| Crystal | Space group | Case | Theory | Remark | Result | experiment |
|---|---|---|---|---|---|---|
| LiSnTe₂ | I4₁/amd | - | DFT (r2SCAN) | - | net magnetic moment 0.00 μB per atom | - |
| ZrMoI₂Cl₅ | Pc | - | r²SCAN+U | - | largest atomic moment 2.16 μB; magnetisation 0.00 T; lead of parallel spins over the best other order -123 meV per magnetic atom | - |
| CuAuO | I4/mmm | - | hybrid DFT (HSE06) | - | net magnetic moment 0.00 μB per atom | - |
| beta-MnO2 | P42/mnm | - | DFT (r2SCAN) | - | density 5.25 g/cm³; energy above competing phases -101 meV/atom; cohesive energy 4.98 eV/atom | density 5 g/cm³ (pyrolusite, specific gravity), cohesive energy 4.4716 eV per atom (tetragonal, 0 K) |
| HfGe2O6 | P-31m | - | DFT (r2SCAN) | - | formation energy -2.46 eV per atom | - |
| MnMo₂O₄ | R3̄m | gap: HSE06, wavelength: 589, thickness: 500 | r²SCAN+U with independent particles and HSE06's gap, where absorption reaches 1 per μm | by direct transitions alone, 0.55 eV above the indirect gap | photon energy at which absorption reaches 1 per μm 3.15 eV | - |
| ScPd₂Pb | Fm3̄m | - | the RPA on formation and cohesion (on PBE's orbitals) | - | cohesive energy by the RPA 4.15 eV per atom; formation energy by the RPA -0.75 eV per atom | - |
| Ca₂YSbO₆ | C2/m | - | r²SCANh | - | formation energy -2.92 eV per atom | - |
| SrLa4Sb4Te | I4/mmm | - | DFT (r2SCAN) | - | volume 35.8 Å³ per atom | - |
| ZnNiCo3O8 | R3m | - | r²SCAN+U | - | volume 9.8 Å³ per atom | - |
| GdAl₄ | Imma | - | DFT (r2SCAN) | - | net magnetic moment 0.00 μB per atom | - |
| Mg2Ni3FeO8 | R3m | - | DFT (r2SCAN) | the magnetic order is undecided | net magnetic moment 0.14 μB per atom | - |
| MnFe₂O₂F₄ | P4₂/mnm | - | r²SCAN+U+rVV10 | - | density 4.44 g/cm³; energy above competing phases 43 meV/atom | - |
| Li₃NiCoMnO₆ | C2 | - | r²SCAN+U | - | density 4.78 g/cm³; energy above competing phases 12 meV/atom | Li3NiCoMnO6 (R-3m): density 4.7 g/cm³ |
| Tl3BS3 | P21/m | - | r²SCAN+rVV10 | - | density 6.92 g/cm³; energy above competing phases -13 meV/atom; cohesive energy 3.74 eV/atom | - |
| SrCaZnN2 | I4mm | - | r²SCANh | - | formation energy -0.74 eV per atom | - |